Calculated properties

## amorphous InZnO_x (In/Zn = 5/1), In atom (bonded to 5 O; 2.61 Å from the defect) at interstitial H (charge -1; as a hydroxyl; nearest metals In at 2.5 Å, In at 2.5 Å, In at 2.6 Å, In at 2.9 Å and In at 2.9 Å)
HSE06 on r2SCAN geometries results
remark: such values missed their lab check, which had only other elements; a learned potential made the glass; the structure isn't a minimum in HSE06; it may ionize in a larger cell; metals trap two of the electrons, and in HSE06 such forms are almost never as stable as charge +1; includes a lasting rearrangement of the glass
QCC C_Q for In-115: -393 MHz